Computed values

When the reaction Ni(CH2CHCH2)(Cp)* → Ni(cyclo[CCHCHCHCH])(CH2CHCH2)* + H* on Ni(111) is calculated with harmonic transition-state theory on optB88-vdW//rev-vdW-DF2 (remark: the same calculation in rev-vdW-DF2 missed its lab check on barriers; an adsorbate's ring lies on the surface, and has nearly left its metal), the lg(k_rev/s⁻¹) at 300 °C, site-normalised, unit coverages is -5.6. We ran harmonic transition-state theory on RPBE//rev-vdW-DF2 on the reaction N2H4* → 2 NH2* on Ru(0001) precovered with 2.9 tmm per nm² (1.02 nm² cell, tmm: trimethylenemethane) and found that its lg(k_rev/s⁻¹) at 300 °C, site-normalised, unit coverages is -5.3. We ran harmonic transition-state theory on RPBE//rev-vdW-DF2 on the step TiF4* + SiI3* → TiF3* + SiFI3* on the Si/Ti-terminated (131) facet of C54-TiSi2 (axes a < b < c) (remark: an adsorbate has partly split; close to its periodic image, so may depend on the cell's size; only an estimate, as no saddle converged) and found that its lg(k_rev/s⁻¹) at 300 °C, site-normalised, unit coverages is -0.9. We ran harmonic transition-state theory on rev-vdW-DF2 on SiHCl3* → SiHCl2* + Cl* over Si-terminated TaSi2(10-12) in the presence of 7.9 CH3 per nm² (1.53 nm² surface supercell) (remark: this method missed its lab check on clean surfaces' barriers; the surface itself rearranges; the layer rearranges into a higher form than its reference, and a lower one may exist; an adsorbed state may be short-lived; the layer has a lower arrangement that the search missed; the barrier may be too high, as the path starts above the reactants' lowest state; the barrier may be too low, as DFT didn't follow the whole path) and found that its lg(k_rev/s⁻¹) at 300 °C, site-normalised, unit coverages is -4.3. We ran harmonic transition-state theory on rev-vdW-DF2 on the reaction CH3OH* → CH2OH* + H* on Rh(111) precovered with 11.9 O per nm² (1.01 nm² cell) (remark: this method missed its lab check on clean surfaces' barriers; the layer rearranges into a higher form than its reference, and a lower one may exist; the barrier may be too high, as the path starts above the reactants' lowest state) and found that its lg(k_rev/s⁻¹) at 300 °C, site-normalised, unit coverages is 11.1. We ran harmonic transition-state theory on r2SCAN+rVV10//rev-vdW-DF2 on Al(CH3)3(ads) → Al(CH3)2(ads) + CH3(ads) on the Al-terminated (110) surface of Al3Ti at a N(CH3)2 precoverage of 3.6 nm⁻² (1.4 nm² surface supercell) (remark: the same calculation in rev-vdW-DF2 missed its lab check on clean surfaces' barriers; the layer rearranges into a higher form than its reference, and a lower one may exist; an adsorbed state may be short-lived; the barrier may be far too high, as the top wasn't joined to the reactant; no saddle, as the path falls straight to the products; further bonds break past the saddle) and found that its lg(k_rev/s⁻¹) at 300 °C, site-normalised, unit coverages is 2.7. When H2* → 2 H* on Al/Ni-terminated NiAl(110) at 14.9 H nm⁻² precoverage (0.94 nm² surface supercell) is calculated with harmonic transition-state theory on RPBE//rev-vdW-DF2 (remark: the layer rearranges into a higher form than its reference, and a lower one may exist; DFT didn't follow the whole path), the lg(k_rev/s⁻¹) at 300 °C, site-normalised, unit coverages is 9.5. When the reaction WCl5* + AlH3Cl* → WHCl5* + AlH2Cl* on W(110) is calculated with harmonic transition-state theory on RPBE//rev-vdW-DF2 (remark: a pose with a barely broken bond is lower; the path's real top is probably higher; only an estimate, as no saddle converged), the lg(k_rev/s⁻¹) at 300 °C, site-normalised, unit coverages is 13.1. We ran harmonic transition-state theory on optB88-vdW//rev-vdW-DF2 on Co(CH2CHCH2)(CO)3(a) → Co(CH2CHCH2)(CO)2(a) + CO(a), CoSi2(110), Co/Si termination (remark: the same calculation in rev-vdW-DF2 missed its lab check on barriers; DFT didn't follow the whole path) and found that its lg(k_rev/s⁻¹) at 300 °C, site-normalised, unit coverages is -10.2 and its log10 of the probability of reaction per surface impingement from the gas at 300 °C is -1.3. When loss of one H from adsorbed SiH3OC(CH3)(CHC(CH3)(O)) to adsorbed SiH2OC(CH3)(CHC(CH3)(O)) plus adsorbed H on Ni/Si-terminated NiSi(010) in the b < a < c setting is calculated with harmonic transition-state theory on rev-vdW-DF2 (remark: this method missed its lab check on barriers; the barrier may be too low, as DFT didn't follow the whole path), the lg(k_rev/s⁻¹) at 300 °C, site-normalised, unit coverages is 6.2 and the log10 of the probability of reaction per surface impingement from the gas at 300 °C is 0.0. When SiClI3(ads) → SiI3(ads) + Cl(ads) on hexagonal MoSi2(10-11) (Si termination) is calculated with harmonic transition-state theory on rev-vdW-DF2 (remark: this method missed its lab check on barriers; the surface itself rearranges; an adsorbate has partly split), the lg(k_rev/s⁻¹) at 300 °C, site-normalised, unit coverages is -6.9. When Hf(NH3)Br3(a) → HfBr3(a) + NH3(a), HfN(100), Hf/N termination is calculated with harmonic transition-state theory on r2SCAN+rVV10//rev-vdW-DF2 (remark: the same calculation in rev-vdW-DF2 missed its lab check on barriers; a lower minimum than the products' lies just after the saddle), the lg(k_rev/s⁻¹) at 300 °C, site-normalised, unit coverages is 6.9. When the reaction Ir(EtCp)(chd)* → Ir(cyclo[C(CHCH3)CHCHCHCH])(chd)* + H* on Ir(111) (chd: 1,3-cyclohexadiene) is calculated with harmonic transition-state theory on RPBE//rev-vdW-DF2 (remark: an adsorbate's ring lies on the surface, and has nearly left its metal), the lg(k_rev/s⁻¹) at 300 °C, site-normalised, unit coverages is -4.1. We ran harmonic transition-state theory on optB88-vdW//rev-vdW-DF2 on the decomposition of surface-bound HCOOH to surface-bound CHOH and O on Mo(321) with 3.6 coadsorbed N(CH3)2 per nm² (1.11 nm² surface supercell) (remark: the same calculation in rev-vdW-DF2 missed its lab check on clean surfaces' barriers; an adsorbed state may be short-lived) and found that its lg(k_rev/s⁻¹) at 300 °C, site-normalised, unit coverages is 0.3. When Al(CH3)3_ad → Al(CH3)2_ad + CH3_ad on Ru-precovered RuAl(100) (Al-term., 22.3 Ru_ad/nm²) (1.07 nm² surface supercell) is calculated with harmonic transition-state theory on r2SCAN+rVV10//rev-vdW-DF2 (remark: the same calculation in rev-vdW-DF2 missed its lab check on clean surfaces' barriers; the program warned about an electronic state; an adsorbed state may be short-lived; the surface itself rearranges; the layer rearranges into a lower form than its reference; the layer has a lower arrangement that the search missed; the layer is metastable; no saddle was found on the path), the lg(k_rev/s⁻¹) at 300 °C, site-normalised, unit coverages is 9.5. We ran harmonic transition-state theory on optB88-vdW//rev-vdW-DF2 on the reaction Si2H6* → 2 SiH3* on Si-terminated Mo3Si(110) precovered with 3.0 CO per nm² (1.35 nm² surface supercell) (remark: the same calculation in rev-vdW-DF2 missed its lab check on clean surfaces' barriers) and found that its lg(k_rev/s⁻¹) at 300 °C, site-normalised, unit coverages is 6.6 and its log₁₀ of the reaction probability per gas-surface collision at 300 °C, without blocking by the layer is 0.0. We ran harmonic transition-state theory on rev-vdW-DF2 on Si2H6* → SiH3SiH2* + H* on Co/Si-terminated CoSi(100) with 2.6 acac per nm² (1.56 nm² cell, acac: acetylacetonate) (remark: this method missed its lab check on clean surfaces' barriers) and found that its lg(k_rev/s⁻¹) at 300 °C, site-normalised, unit coverages is 7.5 and its log₁₀ of the reaction probability per gas-surface collision at 300 °C, without blocking by the layer is -1.8. We ran harmonic transition-state theory on rev-vdW-DF2 on the reaction Si2H6* → SiH3SiH2* + H* on Si-terminated IrSi(011) (axes b < a < c) precovered with 2.5 CH2CHCH2 per nm² (1.57 nm² cell) (remark: this method missed its lab check on clean surfaces' barriers; the saddle has no imaginary mode on a rigid slab; the saddle is mainly another motion than the bond's breaking) and found that its lg(k_rev/s⁻¹) at 300 °C, site-normalised, unit coverages is -5.8 and its log₁₀ of the reaction probability per gas-surface collision at 300 °C, without blocking by the layer is -2.5. We ran harmonic transition-state theory on RPBE//rev-vdW-DF2 on the reaction IrH(PF3)4* → Ir(PF3)4* + H* on Al/Ir-terminated IrAl(110) (remark: the barrier may be far too high, as the top wasn't joined to the reactant; no saddle, as the path falls straight to the products; further bonds break past the saddle) and found that its lg(k_rev/s⁻¹) at 300 °C, site-normalised, unit coverages is 5.7 and its log10 of the probability of reaction per surface impingement from the gas at 300 °C is -17.5. We ran harmonic transition-state theory on optB88-vdW//rev-vdW-DF2 on SiH4* dissociation into SiH3* and H* on the Si-terminated (112) surface of tetragonal WSi2 with 14.5 preadsorbed O atoms per nm² (1.24 nm² surface supercell) (remark: the same calculation in rev-vdW-DF2 missed its lab check on clean surfaces' barriers; the surface itself rearranges; the layer rearranges into a lower form than its reference; the layer has a lower arrangement that the search missed; the barrier may be too high, as the path starts above the reactants' lowest state; the layer rearranges into a higher form than its reference, and a lower one may exist; may include a further rebuilding of the surface) and found that its lg(k_rev/s⁻¹) at 300 °C, site-normalised, unit coverages is -7.0. We ran harmonic transition-state theory on RPBE//rev-vdW-DF2 on surface decomposition of AlH2(acac)* to AlH(acac)* + H* on Pt(111) (acac: acetylacetonate) (remark: a pose with a barely broken bond is lower; the saddle is mainly another motion than the bond's breaking) and found that its lg(k_rev/s⁻¹) at 300 °C, site-normalised, unit coverages is -9.9. We ran harmonic transition-state theory on rev-vdW-DF2 on the reaction Ti(CH2)(CH3)Cp2* → Ti(CH3)Cp2* + CH2* on Si/Ti-terminated Ti5Si3(0001) (remark: this method missed its lab check on barriers; the program warned about an electronic state; an adsorbate's ring lies on the surface, and has nearly left its metal; the barrier may be far too high, as the path may not begin at the reactant's lowest pose) and found that its lg(k_rev/s⁻¹) at 300 °C, site-normalised, unit coverages is -14.4. When the reaction CH* → C* + H* on Al/Cu-terminated θ-CuAl2(101) is calculated with harmonic transition-state theory on r2SCAN+rVV10//rev-vdW-DF2 (remark: the same calculation in rev-vdW-DF2 missed its lab check on barriers; the surface itself rearranges), the lg(k_rev/s⁻¹) at 300 °C, site-normalised, unit coverages is 3.2. We ran harmonic transition-state theory on RPBE//rev-vdW-DF2 on the reaction Zr(CH3O)(MeCp)2(CH3)* → Zr(CH3O)(MeCp)(CH3)* + (MeCp)* on Al-terminated D023-ZrAl3(110) (remark: the saddle is mainly another motion than the bond's breaking) and found that its lg(k_rev/s⁻¹) at 300 °C, site-normalised, unit coverages is -2.9 and its log10 of the probability of reaction per surface impingement from the gas at 300 °C is -19.2.